formula; case; functional; remark; relative energy of the separated products (separated reactants = 0) [eV]
amorphous SiO₂ slab terminated with OH at an areal density of 4.1 nm⁻²; "etch step (*O)2SiF2 + HCl(g) + NH3(g) → (*O)SiClF2 + *OH + NH3(g) (HCl breaking the Si-O back bond, with NH3 as the proton's relay; once the site has reacted with 1 HF), Si center, neighbors before reaction F (1.57 Å), F (1.58 Å), O (1.60 Å) and O (1.61 Å), scission of the 1.61 Å bond, 1.45 nm² cell"; rev-vdW-DF2//r²SCAN+rVV10; "not checked against measurements; one patch of a glass that a learned potential made; one site of one small amorphous model; the surface is metastable, as it has a lower form"; -0.10